compound & system & functional & remark & diffusion barrier of the Mn_CuV_Cu pair along [$\bar{1}$01] [eV] & diffusion barrier of the Mn_CuV_Cu pair along [1$\bar{2}$1] [eV] \\
\hline
Mn diffusion along the coincidence interface of Cu(111) with Ti(0001) & matched at 4:3 surface cells, rotated by 30°, Ti strained by -0.6% and -0.6% & PBEsol & the same calculation in r2SCAN missed its lab check; an idealized interface & 1.03 & 1.03 \\